Formula & Symmetry & Case & lab value & Functional & Remark & Result \\
\hline
TiNbGe$_2$Si$_2$ & No. 22 & - & - & PBEsol+DMFT & - & largest long-lived d-shell local moment in the paramagnetic state 0.083 μ_B; largest unscreened (instantaneous) d-shell local moment 1.717 μ_B; ratio of the quasiparticle effective mass to the band mass 1.083 \\
SrAs$_2$SeS$_3$ & No. 1 & - & - & r2SCAN & - & static ε$_r$ 17.6 \\
eta-Ti$_3$N$_2$ & - & - & - & SevenNet-0 (machine-learned potential) & - & ΔH$_f$ -1.28 eV per atom \\
AgSn2Te3 & Immm & - & - & PET-MAD-S 1.6 (machine-learned potential) & - & B$_0$ 43 GPa \\
SrCaSc$_4$O$_8$ & No. 216 & (110) in-plane biaxial strain of +0.75% & - & r2SCAN & - & strain energy per atom 1.095 meV/atom; average in-plane stress (tensile positive) 1.704 GPa \\
Cd2Ge2AsP3 & C2 & +2% uniaxial strain along [100], other dimensions held & - & PET-OMat-S (machine-learned potential) & - & strain energy per atom 2.862 meV/atom; axial stress under uniaxial loading (tensile positive) 1.888 GPa \\
Nb$_5$Mo$_3$ & No. 123 & - & - & r2SCAN & - & DOS within ~0.2 eV of E$_F$ 0.766 states/eV per atom \\
LaSnSbS$_6$ & No. 149 & - & - & HSE06 & - & conduction-band effective mass 0.67 m0 \\
1T-ZrTe2 & P-3m1 & +2% uniaxial strain along [11-20] & - & rVV10 & - & DOS within ~0.2 eV of E$_F$ 0.304 states/eV per atom; Fermi velocity averaged over the Fermi surface 4.003 10⁵ m/s; strain energy per atom 2.250 meV/atom; axial stress under uniaxial loading (tensile positive) 1.175 GPa \\
Ta$_2$BeNb$_3$ & No. 166 & - & - & WC & - & DOS within ~0.2 eV of E$_F$ 0.933 states/eV per atom \\
SrW$_2$O$_6$ & No. 12 & (001) biaxial strain, ε$_∥$ = -1.5%, ε$_⊥$ = 0 & - & r2SCAN & doubtful: two programs disagree under PBEsol & strain energy per atom 7.157 meV/atom \\
NiS & No. 166 & - & NiS (phase not stated): density 5.4 g/cm³ & r2SCAN+rVV10 & - & calculated density 4.803 g/cm^3; mean nearest-neighbor separation 2.177 angstrom; unit-cell edge length a 3.551 angstrom; lattice parameter c 17.24 angstrom; average distance from the S site to its 4 nearest neighbors 2.188 angstrom \\
Cs$_2$MgC$_2$O$_6$ & No. 166 & - & - & r2SCAN & doubtful & harmonic mean of the directional hole effective masses 1.974 m0 \\
HfInSeS & No. 160 & - & - & HSE06 & doubtful: it includes the strain energy of another functional's geometry & ΔH$_f$ -1.14 eV per atom \\
HfZrCu & I4mm & - & - & WC & - & DOS within ~0.2 eV of E$_F$ 0.547 states/eV per atom; Fermi velocity averaged over the Fermi surface 4.004 10⁵ m/s \\
MoB3 & C2/m & - & - & HSE06 & - & DOS within ~0.2 eV of E$_F$ 0.246 states/eV per atom \\
TaWTi$_2$S$_8$ & No. 156 & - & - & r2SCAN+D3(BJ) & - & volume 19.0 Å³/atom \\
RbCrS$_2$ & No. 160 & - & - & PBEsol & - & highest Gamma-point phonon wavenumber of the calculated cell 314.4 1/cm; largest on-site spin moment 2.846 μ_B \\
MgZn4Se3Te2 & Cm & -1% biaxial strain in the (001) plane & - & HSE06 & - & calculated lowest direct bandgap 2.212 eV \\
MgZn2F6 & P-31m & - & - & SevenNet-l3i5+D3(BJ) (machine-learned potential) & - & frequency of the lowest Γ-point optical mode (negative values denote imaginary frequencies) 73.33 1/cm \\
TiNbSb & No. 139 & - & - & WC & doubtful: it includes the strain energy of another functional's geometry & ΔH$_f$ -0.42 eV per atom \\
Mg2Y2LuIn & P-3m1 & - & - & LDA & - & volume 24.4 Å³/atom \\
Li$_2$CdSnTe$_4$ & No. 121 & - & - & AM05 & - & calculated bandgap 0.83 eV \\
PdInNiSn$_2$ & No. 156 & - & - & SevenNet-0 (machine-learned potential) & - & modulus of rigidity (Hill average) 9.45 GPa; isotropic Young's modulus in the Voigt–Reuss–Hill (VRH) scheme 27.37 GPa; c$_{11}$ 100.1 GPa; c$_{12}$ 88.26 GPa; c$_{13}$ 78.55 GPa; c$_{33}$ 96.23 GPa \\